Simulation summary

Formula; Symmetry; System; Method; Remark; Result
elementary step (CH3)2NNH2* → N(CH3)2* + NH2* over Ru(0001) in the presence of 9.8 preadsorbed CO species per nm²; -; periodic surface cell of 1.02 square nanometres; optB88-vdW//rev-vdW-DF2; "the same calculation in rev-vdW-DF2 missed its lab check on clean surfaces' barriers; the layer rearranges into a higher form than its reference, and a lower one may exist"; "barrier height from the adsorbed reactant to the transition state 0.98 eV; ΔEa,app (covered − clean), with gas-phase reference states 1.06 eV"
zinc blende ZnS; -; yttrium dopant on a zinc site; HSE06 + a hydrogenic model with r2SCAN's band mass; "the host's gap may be too narrow; this method missed its lab check"; "(0/+1) charge transition level above the VBM 3.34 eV; (0/+1) charge transition level below the CBM 0.04 eV"
reaction Sn(OH)3-OSn(OH)3 + HO2⁻ (aq, Sn-O cleavage, anion O-O bond kept, SnO2 cluster model); -; explicit solvation by 3 further H2O, 1 mol dm⁻³ etchant, mechanism in which the metal first coordinates the new ligand; ωB97M-V/C-PCM//B3LYP-D4; "this method missed its lab check; the change with temperature is unreliable; rough, as its top isn't a saddle; the metal has fewer neighbors than in many solids, so may react far more easily than its film; the metal may hold too few waters; ωB97M-V's barriers on metals are below measured ones; forms with a further bridge, which can be much lower, were left out"; log10 of the Eyring rate constant per bond (s⁻¹) at 80 °C and 1 M etchant 5.8
InGaZnO4; P2/m; Re on Ga's site, Ga and Zn ordered in rows, charge +1, spin 3/2, about C1 symmetry, nucleus: O with 1 Re at 1.93 Å and 2 Zn at 1.98 to 2.07 Å, 1.93 Å from the atom with the most spin; DFT-HSE06; -; "smallest-magnitude principal value of the ¹⁷O hyperfine tensor 1.70 MHz; ¹⁷O HFC principal value Aii (second largest in magnitude) -10.9 MHz; ¹⁷O principal hyperfine coupling constant (largest in magnitude) -17.8 MHz; A_iso^core(¹⁷O) 4.91 MHz"